Relaxed structures from a DFT study of Si on Hf's site next to a vacancy of Hf in HfSiO4 (I41/amd)

They can include metastable forms, forms that only their symmetry keeps from distorting, and reference structures, such as a clean host or a free molecule. Many lattices were held, and may come from another functional. Learned potentials proposed many of the starting structures, and made any amorphous part.

A supercell with the defect (28 Hf, 120 O and 31 Si atoms, charge -1, net moment 1 μB), relaxed in HSE06:
179
Lattice="9.8718 3.2906 8.9562 3.2906 -9.8718 -8.9562 -3.2906 9.8718 -8.9562" pbc="T T T"
Si 0.076 1.463 -15.623
O 1.311 -1.692 -15.018
O 1.235 1.461 -14.509
Hf 3.317 1.622 -14.113
O 3.358 -0.416 -13.723
O 0.057 3.69 -13.106
Si 3.308 -1.654 -12.69
Hf 0.015 1.616 -12.652
O 2.076 -4.937 -12.266
O 4.523 1.639 -12.248
O 2.085 1.659 -12.231
O 2.083 -1.625 -11.608
O 4.513 -1.619 -11.583
Si 3.287 -4.941 -11.166
Si 3.308 1.658 -11.172
Hf 0.002 4.942 -11.204
O 6.545 2.865 -10.851
O -0.002 0.433 -10.768
O 6.64 0.433 -10.772
O -0.005 2.858 -10.771
O 3.311 -3.649 -10.148
O 3.304 0.45 -10.092
O 3.323 2.875 -10.1
O 3.253 -6.035 -10.006
Si 6.539 1.676 -9.752
Hf 3.295 -1.628 -9.709
Si 0.004 1.648 -9.685
Hf 3.307 4.951 -9.7
O 1.198 -1.641 -9.298
O 5.394 -1.627 -9.29
O 1.218 4.932 -9.291
O 5.433 4.929 -9.314
O -1.223 4.956 -9.278
Si 8.866 3.219 -8.956
O 7.824 1.944 -8.723
O 5.401 -4.909 -8.612
O 5.399 1.619 -8.627
O 1.226 1.652 -8.619
O -1.136 8.252 -8.583
Hf 3.315 -4.915 -8.298
Si 6.604 -1.623 -8.21
Hf 3.3 1.643 -8.206
Si 0.006 4.938 -8.205
Si 6.564 4.87 -8.176
O 3.869 -7.203 -7.76
O 3.29 -2.862 -7.821
O 3.296 -0.437 -7.794
O 3.33 3.725 -7.797
O 3.305 6.14 -7.807
O 9.717 3.49 -7.627
O 6.633 6.132 -7.181
O 6.596 -2.832 -7.126
O 6.617 -0.401 -7.137
O -0.003 3.712 -7.14
O 6.521 3.701 -7.054
O 0.019 6.132 -7.111
Hf -0.129 8.227 -6.77
Hf 6.58 -4.903 -6.703
Si 3.294 -1.66 -6.724
Hf 0 1.654 -6.681
Si 3.306 4.937 -6.715
Hf 6.605 1.63 -6.626
O 2.113 -5.066 -6.357
O 4.523 -4.927 -6.309
O 2.088 1.65 -6.321
O 4.509 1.635 -6.344
O 2.057 8.233 -6.34
O 4.495 8.234 -6.301
O 8.5 1.592 -6.084
O 8.685 5.016 -5.702
O 2.078 -1.661 -5.648
O 4.512 -1.675 -5.65
O 8.643 -1.641 -5.641
O 2.095 4.912 -5.635
O 4.521 4.98 -5.639
Si 3.31 1.641 -5.259
Si 3.302 -4.978 -5.244
Hf 6.568 -1.644 -5.208
Si 9.842 1.614 -5.221
Hf 0.021 4.936 -5.205
Hf 6.579 4.934 -5.214
Si 3.253 8.226 -5.245
O 6.581 7.001 -4.862
O 6.576 -6.147 -4.765
O 6.58 -3.715 -4.809
O 0.008 0.443 -4.826
O 6.471 0.414 -4.755
O 0.011 2.857 -4.822
O 0.065 6.975 -4.761
O 6.505 2.865 -4.747
O 3.256 -3.752 -4.169
O 9.796 -3.7 -4.184
O 3.355 0.414 -4.201
O 3.37 2.867 -4.197
O 3.249 7.015 -4.154
O 9.848 0.413 -4.085
O 9.811 2.843 -4.105
O 3.282 9.436 -4.148
Si 6.585 8.2 -3.76
Si 6.577 -4.923 -3.716
Hf 3.271 -1.662 -3.728
Hf 9.884 -1.628 -3.699
Si 6.55 1.638 -3.689
Si -0.004 1.651 -3.684
Hf 3.276 4.943 -3.733
O 5.361 -1.676 -3.312
O 1.2 -1.607 -3.34
O 7.793 -1.643 -3.32
O 1.212 4.914 -3.308
O 7.795 4.929 -3.341
O 5.367 4.957 -3.321
O 1.315 1.652 -2.772
O 5.355 8.138 -2.701
O 7.812 8.128 -2.696
O 5.365 -4.91 -2.634
O 7.789 -4.912 -2.64
O 5.362 1.64 -2.574
O 7.775 1.631 -2.623
Hf 3.241 1.638 -2.371
Hf 9.901 -4.929 -2.334
Hf 9.875 1.638 -2.253
Hf 3.291 8.223 -2.254
Si 6.58 -1.648 -2.236
Si 6.584 4.93 -2.248
O 3.277 -2.858 -1.852
O 3.246 -0.437 -1.878
O 3.258 3.732 -1.866
O 9.9 -2.885 -1.802
O 9.861 -0.447 -1.807
O 3.301 6.16 -1.829
O 6.566 10.142 -1.38
O 6.618 -2.861 -1.16
O 6.59 -0.422 -1.171
O 6.577 3.708 -1.174
O 6.599 6.132 -1.159
Si 3.298 4.928 -0.765
Hf 6.6 8.243 -0.817
Si 9.871 -1.662 -0.731
Si 3.284 -1.63 -0.748
Hf 6.578 1.635 -0.746
O 4.035 1.654 -0.388
O 8.627 1.647 -0.326
O 4.548 8.257 -0.31
O 11.178 -5.313 -0.182
O 4.579 -1.637 0.24
O 8.654 -1.657 0.344
O 1.502 1.994 0.294
O 4.516 4.923 0.308
O 8.656 4.922 0.341
O 11.075 -1.624 0.354
Si 9.861 1.647 0.742
Hf 6.578 4.936 0.728
Hf 6.552 -1.651 0.75
Si 3.078 1.73 0.891
O 6.516 0.45 1.119
O 6.495 2.848 1.126
O 6.586 7.004 1.158
O 6.55 9.463 1.2
O 9.868 0.431 1.821
O 9.87 2.862 1.82
O 3.223 0.474 1.889
O 3.335 2.907 1.95
Hf 9.872 -1.646 2.224
Si 6.547 1.644 2.221
Si 6.582 8.155 2.281
O 7.779 4.93 2.639
O 5.358 4.962 2.616
O 5.368 1.621 3.332
O 7.784 1.652 3.269
O 7.802 8.224 3.323
Hf 9.872 1.673 3.725
Si 6.558 4.947 3.707
O 9.904 -0.445 4.13
O 6.501 3.715 4.756
Hf 6.595 1.642 5.185
O 8.648 1.635 5.575
O 8.515 4.946 6.12
Si 9.852 1.579 6.695
O 9.727 2.889 7.659
